Simulation summary

Formula, System, Method, Result
"Cd–Cs pair (neutral atoms, isolated)", lowest-energy electronic state found, scalar-relativistic r2SCAN, energy difference ΔE between the second-lowest and lowest electronic configurations found at a separation of 1.8 Å 0.85 eV; energy difference ΔE between the second-lowest and lowest electronic configurations found at a separation of 2 Å 0.69 eV; energy difference ΔE between the second-lowest and lowest electronic configurations found at a separation of 2.2 Å 0.55 eV; energy difference ΔE between the second-lowest and lowest electronic configurations found at a separation of 2.4 Å 0.41 eV; energy difference ΔE between the second-lowest and lowest electronic configurations found at a separation of 2.6 Å 0.27 eV; energy difference ΔE between the second-lowest and lowest electronic configurations found at a separation of 2.8 Å 0.12 eV
an isolated pair of neutral Ti and Pt atoms, lowest electronic state found, scalar-relativistic r2SCAN, energy difference ΔE between the second-lowest and lowest electronic configurations found at a separation of 1.1 Å 0.65 eV; energy difference ΔE between the second-lowest and lowest electronic configurations found at a separation of 1.2 Å 0.11 eV; energy difference ΔE between the second-lowest and lowest electronic configurations found at a separation of 1.3 Å 0.01 eV; energy difference ΔE between the second-lowest and lowest electronic configurations found at a separation of 1.4 Å 0.22 eV; energy difference ΔE between the second-lowest and lowest electronic configurations found at a separation of 1.5 Å 0.73 eV; energy difference ΔE between the second-lowest and lowest electronic configurations found at a separation of 1.8 Å 0.30 eV
"Na–Pd pair (neutral atoms, isolated)", lowest-energy electronic state found, scalar-relativistic r2SCAN, energy difference ΔE between the second-lowest and lowest electronic configurations found at a separation of 0.2 Å 0.73 eV; energy difference ΔE between the second-lowest and lowest electronic configurations found at a separation of 0.25 Å 0.69 eV; energy difference ΔE between the second-lowest and lowest electronic configurations found at a separation of 0.3 Å 0.57 eV; energy difference ΔE between the second-lowest and lowest electronic configurations found at a separation of 0.35 Å 0.40 eV; energy difference ΔE between the second-lowest and lowest electronic configurations found at a separation of 0.4 Å 0.20 eV; energy difference ΔE between the second-lowest and lowest electronic configurations found at a separation of 0.45 Å 0.77 eV
"K–Tc pair (neutral atoms, isolated)", lowest-energy electronic state found, scalar-relativistic r2SCAN, energy difference ΔE between the second-lowest and lowest electronic configurations found at a separation of 0.35 Å 0.01 eV; energy difference ΔE between the second-lowest and lowest electronic configurations found at a separation of 0.4 Å 0.57 eV; energy difference ΔE between the second-lowest and lowest electronic configurations found at a separation of 0.45 Å 0.49 eV; energy difference ΔE between the second-lowest and lowest electronic configurations found at a separation of 1 Å 0.20 eV; energy difference ΔE between the second-lowest and lowest electronic configurations found at a separation of 1.1 Å 0.63 eV; energy difference ΔE between the second-lowest and lowest electronic configurations found at a separation of 1.2 Å 0.56 eV
"Nb–Tc pair (neutral atoms, isolated)", lowest-energy electronic state found, scalar-relativistic r2SCAN, energy difference ΔE between the second-lowest and lowest electronic configurations found at a separation of 0.3 Å 0.24 eV; energy difference ΔE between the second-lowest and lowest electronic configurations found at a separation of 0.35 Å 0.79 eV; energy difference ΔE between the second-lowest and lowest electronic configurations found at a separation of 0.4 Å 0.23 eV; energy difference ΔE between the second-lowest and lowest electronic configurations found at a separation of 0.45 Å 0.42 eV; energy difference ΔE between the second-lowest and lowest electronic configurations found at a separation of 0.5 Å 0.11 eV; energy difference ΔE between the second-lowest and lowest electronic configurations found at a separation of 0.6 Å 0.25 eV
an isolated pair of neutral Fe and Re atoms, lowest electronic state found, scalar-relativistic r2SCAN, energy difference ΔE between the second-lowest and lowest electronic configurations found at a separation of 0.9 Å 0.07 eV; energy difference ΔE between the second-lowest and lowest electronic configurations found at a separation of 1.1 Å 0.01 eV; energy difference ΔE between the second-lowest and lowest electronic configurations found at a separation of 1.2 Å 0.28 eV; energy difference ΔE between the second-lowest and lowest electronic configurations found at a separation of 1.3 Å 0.52 eV; energy difference ΔE between the second-lowest and lowest electronic configurations found at a separation of 1.4 Å 0.69 eV; energy difference ΔE between the second-lowest and lowest electronic configurations found at a separation of 1.5 Å 0.73 eV
"Ag–Ta pair (neutral atoms, isolated)", lowest-energy electronic state found, scalar-relativistic r2SCAN, energy difference ΔE between the second-lowest and lowest electronic configurations found at a separation of 1 Å 0.67 eV; energy difference ΔE between the second-lowest and lowest electronic configurations found at a separation of 1.1 Å 0.32 eV; energy difference ΔE between the second-lowest and lowest electronic configurations found at a separation of 1.2 Å 0.04 eV; energy difference ΔE between the second-lowest and lowest electronic configurations found at a separation of 1.3 Å 0.35 eV; energy difference ΔE between the second-lowest and lowest electronic configurations found at a separation of 1.4 Å 0.57 eV; energy difference ΔE between the second-lowest and lowest electronic configurations found at a separation of 1.5 Å 0.54 eV
"Ni–Tl pair (neutral atoms, isolated)", lowest-energy electronic state found, scalar-relativistic r2SCAN, energy difference ΔE between the second-lowest and lowest electronic configurations found at a separation of 0.4 Å 0.62 eV; energy difference ΔE between the second-lowest and lowest electronic configurations found at a separation of 0.45 Å 0.37 eV; energy difference ΔE between the second-lowest and lowest electronic configurations found at a separation of 0.8 Å 0.13 eV; energy difference ΔE between the second-lowest and lowest electronic configurations found at a separation of 0.9 Å 0.85 eV; energy difference ΔE between the second-lowest and lowest electronic configurations found at a separation of 1.1 Å 0.52 eV; energy difference ΔE between the second-lowest and lowest electronic configurations found at a separation of 1.2 Å 0.38 eV
"He–Ba pair (neutral atoms, isolated)", lowest-energy electronic state found, scalar-relativistic r2SCAN, energy difference ΔE between the second-lowest and lowest electronic configurations found at a separation of 1.4 Å 0.10 eV; energy difference ΔE between the second-lowest and lowest electronic configurations found at a separation of 1.5 Å 0.13 eV; energy difference ΔE between the second-lowest and lowest electronic configurations found at a separation of 1.6 Å 0.15 eV; energy difference ΔE between the second-lowest and lowest electronic configurations found at a separation of 1.8 Å 0.20 eV; energy difference ΔE between the second-lowest and lowest electronic configurations found at a separation of 2 Å 0.23 eV; energy difference ΔE between the second-lowest and lowest electronic configurations found at a separation of 2.2 Å 0.25 eV
"Si–As pair (neutral atoms, isolated)", lowest-energy electronic state found, scalar-relativistic r2SCAN, energy difference ΔE between the second-lowest and lowest electronic configurations found at a separation of 0.25 Å 0.91 eV; energy difference ΔE between the second-lowest and lowest electronic configurations found at a separation of 0.4 Å 0.12 eV; energy difference ΔE between the second-lowest and lowest electronic configurations found at a separation of 0.5 Å 0.71 eV; energy difference ΔE between the second-lowest and lowest electronic configurations found at a separation of 0.6 Å 0.34 eV; energy difference ΔE between the second-lowest and lowest electronic configurations found at a separation of 1.8 Å 0.91 eV; energy difference ΔE between the second-lowest and lowest electronic configurations found at a separation of 2 Å 0.22 eV
"Nb–Pt pair (neutral atoms, isolated)", lowest-energy electronic state found, scalar-relativistic r2SCAN, energy difference ΔE between the second-lowest and lowest electronic configurations found at a separation of 1.5 Å 0.75 eV; energy difference ΔE between the second-lowest and lowest electronic configurations found at a separation of 1.6 Å 0.99 eV; energy difference ΔE between the second-lowest and lowest electronic configurations found at a separation of 1.8 Å 0.93 eV; energy difference ΔE between the second-lowest and lowest electronic configurations found at a separation of 2 Å 0.64 eV
"Se–Te pair (neutral atoms, isolated)", lowest-energy electronic state found, scalar-relativistic r2SCAN, energy difference ΔE between the second-lowest and lowest electronic configurations found at a separation of 0.3 Å 0.24 eV; energy difference ΔE between the second-lowest and lowest electronic configurations found at a separation of 0.35 Å 0.05 eV; energy difference ΔE between the second-lowest and lowest electronic configurations found at a separation of 0.4 Å 0.09 eV; energy difference ΔE between the second-lowest and lowest electronic configurations found at a separation of 0.45 Å 0.03 eV; energy difference ΔE between the second-lowest and lowest electronic configurations found at a separation of 0.5 Å 0.02 eV; energy difference ΔE between the second-lowest and lowest electronic configurations found at a separation of 0.6 Å 0.07 eV
"Zn–Hf pair (neutral atoms, isolated)", lowest-energy electronic state found, scalar-relativistic r2SCAN, energy difference ΔE between the second-lowest and lowest electronic configurations found at a separation of 2.4 Å 0.24 eV; energy difference ΔE between the second-lowest and lowest electronic configurations found at a separation of 2.6 Å 0.23 eV
"S–Mn pair (neutral atoms, isolated)", lowest-energy electronic state found, scalar-relativistic r2SCAN, energy difference ΔE between the second-lowest and lowest electronic configurations found at a separation of 0.45 Å 0.64 eV; energy difference ΔE between the second-lowest and lowest electronic configurations found at a separation of 0.7 Å 0.42 eV; energy difference ΔE between the second-lowest and lowest electronic configurations found at a separation of 0.8 Å 0.57 eV; energy difference ΔE between the second-lowest and lowest electronic configurations found at a separation of 0.9 Å 0.41 eV; energy difference ΔE between the second-lowest and lowest electronic configurations found at a separation of 1 Å 0.35 eV; energy difference ΔE between the second-lowest and lowest electronic configurations found at a separation of 1.1 Å 0.04 eV
"Kr–W pair (neutral atoms, isolated)", lowest-energy electronic state found, scalar-relativistic r2SCAN, energy difference ΔE between the second-lowest and lowest electronic configurations found at a separation of 0.45 Å 0.51 eV; energy difference ΔE between the second-lowest and lowest electronic configurations found at a separation of 0.5 Å 0.98 eV; energy difference ΔE between the second-lowest and lowest electronic configurations found at a separation of 0.6 Å 0.90 eV; energy difference ΔE between the second-lowest and lowest electronic configurations found at a separation of 0.7 Å 0.86 eV; energy difference ΔE between the second-lowest and lowest electronic configurations found at a separation of 0.8 Å 0.83 eV; energy difference ΔE between the second-lowest and lowest electronic configurations found at a separation of 0.9 Å 0.81 eV
an isolated pair of neutral Na and Tc atoms, lowest electronic state found, scalar-relativistic r2SCAN, energy difference ΔE between the second-lowest and lowest electronic configurations found at a separation of 2.2 Å 0.33 eV; energy difference ΔE between the second-lowest and lowest electronic configurations found at a separation of 2.4 Å 0.22 eV
"V–Lu pair (neutral atoms, isolated)", lowest-energy electronic state found, scalar-relativistic r2SCAN, energy difference ΔE between the second-lowest and lowest electronic configurations found at a separation of 2 Å 0.06 eV; energy difference ΔE between the second-lowest and lowest electronic configurations found at a separation of 2.2 Å 0.44 eV
"La–Hg pair (neutral atoms, isolated)", lowest-energy electronic state found, scalar-relativistic r2SCAN, energy difference ΔE between the second-lowest and lowest electronic configurations found at a separation of 1.2 Å 0.44 eV; energy difference ΔE between the second-lowest and lowest electronic configurations found at a separation of 1.3 Å 0.46 eV; energy difference ΔE between the second-lowest and lowest electronic configurations found at a separation of 1.4 Å 0.37 eV; energy difference ΔE between the second-lowest and lowest electronic configurations found at a separation of 1.5 Å 0.20 eV; energy difference ΔE between the second-lowest and lowest electronic configurations found at a separation of 1.6 Å 0.01 eV; energy difference ΔE between the second-lowest and lowest electronic configurations found at a separation of 1.8 Å 0.17 eV
an isolated pair of neutral Cl and Ta atoms, lowest electronic state found, scalar-relativistic r2SCAN, energy difference ΔE between the second-lowest and lowest electronic configurations found at a separation of 0.3 Å 0.63 eV; energy difference ΔE between the second-lowest and lowest electronic configurations found at a separation of 0.35 Å 0.01 eV; energy difference ΔE between the second-lowest and lowest electronic configurations found at a separation of 0.4 Å 0.04 eV; energy difference ΔE between the second-lowest and lowest electronic configurations found at a separation of 0.45 Å 0.85 eV; energy difference ΔE between the second-lowest and lowest electronic configurations found at a separation of 0.5 Å 0.73 eV; energy difference ΔE between the second-lowest and lowest electronic configurations found at a separation of 0.6 Å 0.27 eV
"N–W pair (neutral atoms, isolated)", lowest-energy electronic state found, scalar-relativistic r2SCAN, energy difference ΔE between the second-lowest and lowest electronic configurations found at a separation of 0.6 Å 0.91 eV; energy difference ΔE between the second-lowest and lowest electronic configurations found at a separation of 0.7 Å 0.28 eV; energy difference ΔE between the second-lowest and lowest electronic configurations found at a separation of 0.8 Å 0.17 eV; energy difference ΔE between the second-lowest and lowest electronic configurations found at a separation of 0.9 Å 0.68 eV; energy difference ΔE between the second-lowest and lowest electronic configurations found at a separation of 1.3 Å 0.83 eV; energy difference ΔE between the second-lowest and lowest electronic configurations found at a separation of 1.4 Å 0.74 eV
"Kr–Te pair (neutral atoms, isolated)", lowest-energy electronic state found, scalar-relativistic r2SCAN, energy difference ΔE between the second-lowest and lowest electronic configurations found at a separation of 0.35 Å 0.36 eV; energy difference ΔE between the second-lowest and lowest electronic configurations found at a separation of 0.4 Å 0.68 eV; energy difference ΔE between the second-lowest and lowest electronic configurations found at a separation of 0.45 Å 0.38 eV; energy difference ΔE between the second-lowest and lowest electronic configurations found at a separation of 0.5 Å 0.03 eV; energy difference ΔE between the second-lowest and lowest electronic configurations found at a separation of 0.7 Å 0.36 eV; energy difference ΔE between the second-lowest and lowest electronic configurations found at a separation of 2.4 Å 0.77 eV
isolated system of two neutral potassium atoms, lowest-energy electronic state found, scalar-relativistic r2SCAN, energy difference ΔE between the second-lowest and lowest electronic configurations found at a separation of 0.7 Å 0.31 eV; energy difference ΔE between the second-lowest and lowest electronic configurations found at a separation of 0.8 Å 0.78 eV; energy difference ΔE between the second-lowest and lowest electronic configurations found at a separation of 0.9 Å 0.35 eV; energy difference ΔE between the second-lowest and lowest electronic configurations found at a separation of 1 Å 0.10 eV; energy difference ΔE between the second-lowest and lowest electronic configurations found at a separation of 1.1 Å 0.13 eV; energy difference ΔE between the second-lowest and lowest electronic configurations found at a separation of 2.2 Å 0.90 eV
"K–Ti pair (neutral atoms, isolated)", lowest-energy electronic state found, scalar-relativistic r2SCAN, energy difference ΔE between the second-lowest and lowest electronic configurations found at a separation of 0.25 Å 0.55 eV; energy difference ΔE between the second-lowest and lowest electronic configurations found at a separation of 0.3 Å 0.17 eV; energy difference ΔE between the second-lowest and lowest electronic configurations found at a separation of 0.4 Å 0.95 eV; energy difference ΔE between the second-lowest and lowest electronic configurations found at a separation of 0.8 Å 0.51 eV; energy difference ΔE between the second-lowest and lowest electronic configurations found at a separation of 0.9 Å 0.38 eV; energy difference ΔE between the second-lowest and lowest electronic configurations found at a separation of 1.1 Å 0.21 eV
"Rh–Ta pair (neutral atoms, isolated)", lowest-energy electronic state found, scalar-relativistic r2SCAN, energy difference ΔE between the second-lowest and lowest electronic configurations found at a separation of 0.8 Å 0.20 eV; energy difference ΔE between the second-lowest and lowest electronic configurations found at a separation of 0.9 Å 0.48 eV; energy difference ΔE between the second-lowest and lowest electronic configurations found at a separation of 1 Å 0.57 eV; energy difference ΔE between the second-lowest and lowest electronic configurations found at a separation of 1.1 Å 0.27 eV; energy difference ΔE between the second-lowest and lowest electronic configurations found at a separation of 1.2 Å 0.09 eV; energy difference ΔE between the second-lowest and lowest electronic configurations found at a separation of 1.3 Å 0.22 eV